Simulation summary

According to r2SCAN, tetragonal Au4 Cu1 Zn5 [No. 123] has an elastic tensor component C$_{11}$ of 139 GPa, an elastic tensor component C$_{12}$ of 133 GPa, an elastic tensor component C$_{13}$ of 131 GPa, an elastic tensor component C$_{33}$ of 153 GPa, an elastic tensor component C$_{44}$ of 57.5 GPa and an elastic tensor component C$_{66}$ of 61.3 GPa.
According to r2SCAN, orthorhombic Cu4 Er3 Ge4 [No. 71] has an elastic tensor component C$_{44}$ of 73.6 GPa, an elastic tensor component C$_{55}$ of 72.3 GPa and an elastic tensor component C$_{66}$ of 93.7 GPa.
According to r²SCAN+rVV10, C9H10O4 [P1] has an elastic tensor component C$_{24}$ of -1.1 GPa, an elastic tensor component C$_{25}$ of 2.5 GPa, an elastic tensor component C$_{26}$ of -3.2 GPa, an elastic tensor component C$_{34}$ of -0.8 GPa, an elastic tensor component C$_{35}$ of 26.3 GPa and an elastic tensor component C$_{36}$ of 0.5 GPa.
According to r²SCAN+U, Cr2MoF8 [C2/m] has an elastic tensor component C$_{11}$ of 138 GPa, an elastic tensor component C$_{12}$ of 42.2 GPa, an elastic tensor component C$_{13}$ of 45.5 GPa, an elastic tensor component C$_{22}$ of 186 GPa, an elastic tensor component C$_{23}$ of 45.3 GPa and an elastic tensor component C$_{33}$ of 128 GPa.
At the r²SCAN+rVV10 level, triclinic CuC$_{4}$N$_{10}$H$_{10}$Cl$_{2}$ [No. 2] shows an elastic tensor component C$_{44}$ of 14.2 GPa, an elastic tensor component C$_{55}$ of 16.8 GPa, an elastic tensor component C$_{66}$ of 13.7 GPa, an elastic tensor component C$_{14}$ of 0.6 GPa, an elastic tensor component C$_{15}$ of -5.0 GPa and an elastic tensor component C$_{16}$ of -5.8 GPa.
According to r²SCAN+rVV10, Ge5Te4Se [C2/m] has an elastic tensor component C$_{11}$ of 102 GPa, an elastic tensor component C$_{12}$ of 44.1 GPa, an elastic tensor component C$_{13}$ of 24.2 GPa, an elastic tensor component C$_{22}$ of 118 GPa, an elastic tensor component C$_{23}$ of 9.8 GPa and an elastic tensor component C$_{33}$ of 137 GPa.
At the r2SCAN level, orthorhombic Ag1 Ba2 Sn3 [No. 69] shows an elastic tensor component C$_{44}$ of 20.4 GPa, an elastic tensor component C$_{55}$ of 29.9 GPa and an elastic tensor component C$_{66}$ of 22.1 GPa.
At the r2SCAN level, hexagonal Li1 Sn1 Tm1 [No. 186] shows an elastic tensor component C$_{11}$ of 123 GPa, an elastic tensor component C$_{12}$ of 27.0 GPa, an elastic tensor component C$_{13}$ of 33.1 GPa, an elastic tensor component C$_{33}$ of 104 GPa and an elastic tensor component C$_{44}$ of 54.2 GPa.
At the r2SCAN level, orthorhombic Ag4 Ba1 Ga2 [No. 65] shows an elastic tensor component C$_{11}$ of 108 GPa, an elastic tensor component C$_{12}$ of 49.5 GPa, an elastic tensor component C$_{13}$ of 24.0 GPa, an elastic tensor component C$_{22}$ of 82.3 GPa, an elastic tensor component C$_{23}$ of 53.5 GPa and an elastic tensor component C$_{33}$ of 107 GPa.
At the r2SCAN level, monoclinic Ag2 Cr2 Ni1 S6 [No. 12] shows an elastic tensor component C$_{46}$ of 1.2 GPa.
According to r²SCAN+rVV10, triclinic C$_{12}$H$_{21}$N$_{2}$NaS [No. 2] has an elastic tensor component C$_{11}$ of 23.8 GPa, an elastic tensor component C$_{12}$ of 6.3 GPa, an elastic tensor component C$_{13}$ of 8.2 GPa, an elastic tensor component C$_{22}$ of 18.6 GPa, an elastic tensor component C$_{23}$ of 7.6 GPa and an elastic tensor component C$_{33}$ of 17.8 GPa.
At the r2SCAN level, orthorhombic Hf2 N1 Pd1 [No. 63] shows an elastic tensor component C$_{11}$ of 301 GPa, an elastic tensor component C$_{12}$ of 131 GPa, an elastic tensor component C$_{13}$ of 134 GPa, an elastic tensor component C$_{22}$ of 290 GPa, an elastic tensor component C$_{23}$ of 178 GPa and an elastic tensor component C$_{33}$ of 334 GPa.
According to r2SCAN, monoclinic Cu1 In5 S8 [No. 5] has an elastic tensor component C$_{11}$ of 69.7 GPa, an elastic tensor component C$_{12}$ of 28.3 GPa, an elastic tensor component C$_{13}$ of 8.7 GPa, an elastic tensor component C$_{22}$ of 50.8 GPa, an elastic tensor component C$_{23}$ of 27.3 GPa and an elastic tensor component C$_{33}$ of 69.5 GPa.
According to r²SCAN+rVV10, tetragonal Se2 Ta5 [No. 139] has an elastic tensor component C$_{11}$ of 234 GPa, an elastic tensor component C$_{12}$ of 132 GPa, an elastic tensor component C$_{13}$ of 34.5 GPa, an elastic tensor component C$_{33}$ of 85.5 GPa, an elastic tensor component C$_{44}$ of 27.7 GPa and an elastic tensor component C$_{66}$ of 94.9 GPa.
According to r2SCAN, La3Ni4Al2 [C2/m] has an elastic tensor component C$_{44}$ of 35.5 GPa, an elastic tensor component C$_{55}$ of 25.1 GPa, an elastic tensor component C$_{66}$ of 12.3 GPa, an elastic tensor component C$_{15}$ of -9.6 GPa, an elastic tensor component C$_{25}$ of -10.0 GPa and an elastic tensor component C$_{35}$ of 13.6 GPa.
At the r2SCAN level, orthorhombic Al1 In5 Sr6 [No. 65] shows an elastic tensor component C$_{11}$ of 66.9 GPa, an elastic tensor component C$_{12}$ of 1.6 GPa, an elastic tensor component C$_{13}$ of 24.4 GPa, an elastic tensor component C$_{22}$ of 67.3 GPa, an elastic tensor component C$_{23}$ of 24.4 GPa and an elastic tensor component C$_{33}$ of 45.0 GPa.
At the r2SCAN level, tetragonal Al1 Ga1 Sc6 [No. 123] shows an elastic tensor component C$_{11}$ of 114 GPa, an elastic tensor component C$_{12}$ of 41.4 GPa, an elastic tensor component C$_{13}$ of 40.9 GPa, an elastic tensor component C$_{33}$ of 115 GPa, an elastic tensor component C$_{44}$ of 51.4 GPa and an elastic tensor component C$_{66}$ of 51.8 GPa.
At the r²SCAN+U level, tetragonal Ba1 Ni2 O7 Sn2 [No. 139] shows an elastic tensor component C$_{11}$ of 320 GPa, an elastic tensor component C$_{12}$ of 96.4 GPa, an elastic tensor component C$_{13}$ of 97.3 GPa, an elastic tensor component C$_{33}$ of 274 GPa, an elastic tensor component C$_{44}$ of 85.9 GPa and an elastic tensor component C$_{66}$ of 88.8 GPa.
According to r2SCAN, orthorhombic Pd2 Si3 Ti3 [No. 63] has an elastic tensor component C$_{44}$ of 85.8 GPa, an elastic tensor component C$_{55}$ of 104 GPa and an elastic tensor component C$_{66}$ of 97.7 GPa.
At the r2SCAN level, tetragonal La4 Sr1 [No. 139] shows an elastic tensor component C$_{11}$ of 44.5 GPa, an elastic tensor component C$_{12}$ of 0.9 GPa, an elastic tensor component C$_{13}$ of 14.9 GPa, an elastic tensor component C$_{33}$ of 33.9 GPa, an elastic tensor component C$_{44}$ of 17.3 GPa and an elastic tensor component C$_{66}$ of 6.6 GPa.
At the r2SCAN level, triclinic Ga2 O12 Se4 Sr1 [No. 2] shows an elastic tensor component C$_{11}$ of 150 GPa, an elastic tensor component C$_{12}$ of 39.5 GPa, an elastic tensor component C$_{13}$ of 41.5 GPa, an elastic tensor component C$_{22}$ of 84.6 GPa, an elastic tensor component C$_{23}$ of 40.0 GPa and an elastic tensor component C$_{33}$ of 99.7 GPa.
According to r²SCAN+rVV10, rhombohedral disodium hexabromoplatinate [No. 148] has an elastic tensor component C$_{15}$ of 3.6 GPa.
At the r²SCAN+rVV10 level, triclinic C$_{14}$H$_{12}$BrClOS [No. 1] shows an elastic tensor component C$_{24}$ of 1.3 GPa, an elastic tensor component C$_{25}$ of -1.1 GPa, an elastic tensor component C$_{26}$ of 0.6 GPa, an elastic tensor component C$_{34}$ of -1.3 GPa, an elastic tensor component C$_{35}$ of 4.3 GPa and an elastic tensor component C$_{36}$ of 0.7 GPa.
At the r2SCAN level, Ca3Ag3Zn8 [Immm] shows an elastic tensor component C$_{11}$ of 108 GPa, an elastic tensor component C$_{12}$ of 49.9 GPa, an elastic tensor component C$_{13}$ of 42.5 GPa, an elastic tensor component C$_{22}$ of 84.8 GPa, an elastic tensor component C$_{23}$ of 51.8 GPa and an elastic tensor component C$_{33}$ of 106 GPa.
According to r2SCAN, monoclinic Al1 Mn5 [No. 12] has an elastic tensor component C$_{44}$ of 72.7 GPa, an elastic tensor component C$_{55}$ of 83.6 GPa, an elastic tensor component C$_{66}$ of 50.0 GPa, an elastic tensor component C$_{15}$ of 9.6 GPa, an elastic tensor component C$_{25}$ of 13.3 GPa and an elastic tensor component C$_{35}$ of -36.7 GPa.
At the r2SCAN level, Hf2ZrPtAu2Al3 [Amm2] shows an elastic tensor component C$_{11}$ of 245 GPa, an elastic tensor component C$_{12}$ of 124 GPa, an elastic tensor component C$_{13}$ of 123 GPa, an elastic tensor component C$_{22}$ of 241 GPa, an elastic tensor component C$_{23}$ of 102 GPa and an elastic tensor component C$_{33}$ of 244 GPa.
According to r2SCAN, Cr2Co3Ir3 [Pm] has an elastic tensor component C$_{11}$ of 411 GPa, an elastic tensor component C$_{12}$ of 109 GPa, an elastic tensor component C$_{13}$ of 136 GPa, an elastic tensor component C$_{22}$ of 407 GPa, an elastic tensor component C$_{23}$ of 113 GPa and an elastic tensor component C$_{33}$ of 388 GPa.
At the r2SCAN level, orthorhombic Pt2 Ti3 V3 [No. 25] shows an elastic tensor component C$_{44}$ of 85.5 GPa, an elastic tensor component C$_{55}$ of 92.0 GPa and an elastic tensor component C$_{66}$ of 90.4 GPa.
At the r2SCAN level, orthorhombic Au3 Sc1 [No. 59] shows an elastic tensor component C$_{44}$ of 51.7 GPa, an elastic tensor component C$_{55}$ of 36.2 GPa and an elastic tensor component C$_{66}$ of 29.8 GPa.
According to r2SCAN, B27 hafnium monoboride has an elastic tensor component C$_{44}$ of 188 GPa, an elastic tensor component C$_{55}$ of 166 GPa and an elastic tensor component C$_{66}$ of 209 GPa.
According to r2SCAN, orthorhombic Sc2 Y1 Zn1 [No. 71] has an elastic tensor component C$_{11}$ of 107 GPa, an elastic tensor component C$_{12}$ of 40.4 GPa, an elastic tensor component C$_{13}$ of 37.6 GPa, an elastic tensor component C$_{22}$ of 115 GPa, an elastic tensor component C$_{23}$ of 17.6 GPa and an elastic tensor component C$_{33}$ of 124 GPa.
According to r2SCAN, zirconium sulfocarbide MAX phase [No. 194] has an elastic tensor component C$_{11}$ of 308 GPa, an elastic tensor component C$_{12}$ of 95.4 GPa, an elastic tensor component C$_{13}$ of 105 GPa, an elastic tensor component C$_{33}$ of 331 GPa and an elastic tensor component C$_{44}$ of 139 GPa.